With DFT-r2SCAN, we obtain for MnRuRhGe (space group P4/nmm) a largest atomic moment of 3.62 μB, a magnetisation of 0.88 T, a size of the spin polarisation at Fermi level of 90 % and a lead of parallel spins over the best other order of 9 meV per magnetic atom.
With DFT-r2SCAN, we obtain for Co₃SnGeS₂ (space group R3̄m) a largest atomic moment of 0.42 μB, a magnetisation of 0.12 T, a size of the spin polarisation at Fermi level of 100 % and a lead of parallel spins over the best other order of 25 meV per magnetic atom.
With DFT-r2SCAN, we obtain for Sc₂Bi (space group P4/nmm) a largest atomic moment of 0.37 μB, a magnetisation of 0.07 T, a size of the spin polarisation at Fermi level of 11 % and a lead of parallel spins over the best other order of 3 meV per magnetic atom.
Calculations on Co₂AsO₃Cl (space group Ama2) with r2SCAN+U yield a largest atomic moment of 2.46 μB, a magnetisation of 0.00 T and a lead of parallel spins over the best other order of -39 meV per magnetic atom.